| Compound | Symmetry | System | Method | Remark | Density of states within about 0.2 eV of the Fermi level [states/eV per atom] |
|---|---|---|---|---|---|
| HfPtGe2 | Pmn21 | (100) surface, 5.7 Å film | PBE | doubtful | 0.310 |